Simulation summary

| crystal | space group | functional | magnetic moment per atom [μ_B/atom] |
|---|---|---|---|
| SrPdC4 | P6/mmm | r²SCAN | 0.00 |
| AgIn(SO4)2 | C2/m | HSE | 0.00 |
| Ca4Ta2O9 | P-3c1 | r²SCAN | 0.00 |
| Pb2InTe2Br | Cmcm | r2SCAN+rVV10 | 0.00 |
| ZnTa4S8 | P63/mmc | r²SCAN | 0.00 |
| PbWTe3 | P-1 | LDA | 0.00 |
| CuAlSi2TeS5 | P2 | r²SCAN | 0.00 |
| TiV4O5 | I4/m | r2SCAN+U | 0.00 |
| TlIn2(OH)F8·H2O | P21/m | HSE06+D3 | 0.00 |
| PdTi2O6 | P42/mnm | r2SCAN+U | 0.00 |
| Cu5Sn4 | Imm2 | r²SCAN | 0.00 |
| MgHgGeSiAsP3 | P1 | r2SCAN+rVV10 | 0.00 |